First-principles data

With HSE06, we obtain for AgMg6Pt2 (space group P-3m1) (remark: without LO-TO splitting) an ω_max(Γ) of 315 cm^-1.